Simulation summary

Co2WSiGe (Cmcm) was studied in r²SCAN+rVV10, where its heat of formation equals 0.2 eV atom⁻¹.
Within PET-MAD-S 1.6 (machine-learned potential), MgCd2Zn2S5 (Cm) is found to have a heat of formation of -1.1 eV atom⁻¹.
AuInSn2 (R3m) was studied in rMS-RPBEl (remark: doubtful: it includes the strain energy of another functional's geometry), where its heat of formation equals -0.1 eV atom⁻¹.
Sr2InGa3O8 (R-3m) was studied in LDA (remark: doubtful: it includes the strain energy of another functional's geometry), where its heat of formation equals -2.3 eV atom⁻¹.
MgY2HfO6 (P2_1/c) was studied in PBEsol, where its heat of formation equals -3.4 eV atom⁻¹.
IrAlO4 (I4_1md) was studied in r2SCAN, where its heat of formation equals -1.9 eV atom⁻¹.
Cs3KNiO4 (Cm) was studied in PBEsol, where its heat of formation equals -1.1 eV atom⁻¹.
SrPb4Se5 (Immm) was studied in PBEsol, where its heat of formation equals -0.8 eV atom⁻¹.
Pd2Ge3 (Pnma) was studied in r²SCAN+rVV10, where its heat of formation equals -0.3 eV atom⁻¹.
Within MACE-MPA-0 (machine-learned potential), Ti2NiPd5 (I4/mmm) is found to have a heat of formation of -0.6 eV atom⁻¹.
Within LDA, NbN (I4_1md) (remark: doubtful: it includes the strain energy of another functional's geometry) is found to have a heat of formation of -1.5 eV atom⁻¹. Measurements on NbN (ε, hexagonal, P63/mmc) find a formation enthalpy of -234 kJ/mol.
ordered Hf0.5Zr2.5Ru2 (P4/mmm) was studied in optB88-vdW (remark: doubtful: it includes the strain energy of another functional's geometry), where its heat of formation equals -0.6 eV atom⁻¹.
Within HSE06, In8Sn3 (C2/m) (remark: doubtful: it includes the strain energy of another functional's geometry) is found to have a heat of formation of 0.0 eV atom⁻¹.
Within HSE06, TiTa2NbC4 (I-4m2) (remark: doubtful: it includes the strain energy of another functional's geometry) is found to have a heat of formation of -0.8 eV atom⁻¹.
Within HSE06, NbRu3 (I4/mmm) (remark: doubtful: it includes the strain energy of another functional's geometry) is found to have a heat of formation of -0.1 eV atom⁻¹.
Within PBEsol, B3PAsSb (Cm) is found to have a heat of formation of 0.0 eV atom⁻¹.
Cs2LiAlCl6 (P-3m1) was studied in HSE06, where its heat of formation equals -2.0 eV atom⁻¹.
CuAgB2F10 (P4) was studied in SCAN (remark: doubtful: it includes the strain energy of another functional's geometry), where its heat of formation equals -2.4 eV atom⁻¹.
Within PBEsol, Y4CoNi3Sn2 (Cm) is found to have a heat of formation of -0.6 eV atom⁻¹.
Within PBEsol, Pd2Cu7Al3 (Imm2) is found to have a heat of formation of -0.3 eV atom⁻¹.
Mg2Pb2Se3Te (P1) was studied in HSE06, where its heat of formation equals -0.9 eV atom⁻¹.
Mn3FeC4 (Pmm2) was studied in HSE06 (remark: doubtful: the cell isn't fully relaxed), where its heat of formation equals 0.7 eV atom⁻¹.
Within r²SCAN+D3(BJ)+SOC, Ga2Al5N7 (C2/m) is found to have a heat of formation of -1.2 eV atom⁻¹.
Within LAK, Hg3STe2 (I-4m2) (remark: doubtful: it includes the strain energy of another functional's geometry) is found to have a heat of formation of 0.0 eV atom⁻¹.
Within LDA, TaRuCu2Pt2 (Imm2) (remark: doubtful: it includes the strain energy of another functional's geometry) is found to have a heat of formation of -0.1 eV atom⁻¹.
SrAg5Se4 (Immm) was studied in PET-OMat-S (machine-learned potential), where its heat of formation equals -0.4 eV atom⁻¹.
Ti3MoAl2 (P-3m1) was studied in r²SCAN+rVV10+SOC (remark: doubtful: it includes the strain energy of another functional's geometry), where its heat of formation equals -0.4 eV atom⁻¹.
LiCrSe2 (R-3m) was studied in HSE06 (remark: doubtful: it includes the strain energy of another functional's geometry), where its heat of formation equals -1.1 eV atom⁻¹.
HfV2Mo3Si3 (Amm2) was studied in BEEF-vdW, where its heat of formation equals -0.4 eV atom⁻¹.
Au2Cu3In (P-62m) was studied in r²SCAN+SOC (remark: doubtful: it includes the strain energy of another functional's geometry), where its heat of formation equals 0.0 eV atom⁻¹.
MgPt4Pd4 (I4/mmm) was studied in PBEsol, where its heat of formation equals -0.3 eV atom⁻¹.
Within rVV10, an isolated sheet of Hf2TaS3Te3 (Cm) (1 layer) is found to have a heat of formation of -0.9 eV atom⁻¹.